Ag3NaO4 (Pm-3n) was studied in r2SCAN meta-GGA, where its formation energy per atom equals -0.51 eV per atom.